Computed values

Sn on Zn's site with added H near the interface of amorphous Al2O3 on ZnO(11-20), distance from interface 1 into the ZnO: 2.3 Å by TASK (remark: one site in one model; shallow levels aren't counted) => stable defect charge at E_F − E_V = 0, with E_V that of ZnO 3 e, favored charge state under n-type-limit conditions, E_F = E_C of ZnO 1 e